First-principles data

r²SCAN predicts that F4H2RbTl (space group I422) has an electric field gradient (EFG) Vzz at rubidium nuclei of -1.47 ×10²¹ V/m², an asymmetry parameter of the electric field gradient at Rb of 0.00, a size of the Rb NMR quadrupolar coupling CQ of 4.76 MHz, a highest-frequency Rb NQR line of 2.38 MHz, an electric field gradient (EFG) Vzz at thallium nuclei of -2.16 ×10²¹ V/m² and an asymmetry parameter of the electric field gradient at Tl of 0.00.
r²SCAN gives La2O8RhRu (space group P-1) a B/G of 2.02, a longitudinal acoustic velocity of 5.01 km/s, a shear wave velocity of 2.74 km/s, an average speed of sound of 3.05 km/s, a ΘD of 376 K and a theoretical minimum κL of 1.0 W/(m·K).
r2SCAN + spin-orbit coupling gives NiPt6Sc (space group P4/mmm) a m_orb(Ni) for M ∥ b of 0.048 μB and an orbital moment per Ni atom (M ∥ a) of 0.066 μB.
r2SCAN + spin-orbit coupling predicts that I3RbZn (space group Cmc2_1) has a r2SCAN+SOC band gap of 3.27 eV.